Computed values

Compound & Symmetry & Method & Remark & Result \\
\hline
cubic GaNb6Ni & #200 & GGA-PBEsol & - & density of states within about 0.2 eV of the Fermi level 1.416 states/eV per atom; shear modulus (Hill average) 76.14 GPa; Young's modulus (Hill average) 201.0 GPa; elastic constant C11 327.7 GPa; elastic constant C12 115.4 GPa; elastic constant C44 60.81 GPa \\
rhombohedral HgSe2Te2Zn3 & #160 & LDA & doubtful: it includes the strain energy of another functional's geometry & energy of formation -0.4 eV per atom \\